Simulation summary

Compound  Symmetry  Theory  Result
BiAuO2  P21/m  DFT-HSE06  theoretical lowest direct bandgap 2.45 eV
LaTiSbS6  Cmc21  r2SCAN+rVV10  mean atomic volume 22.6 Å^3/atom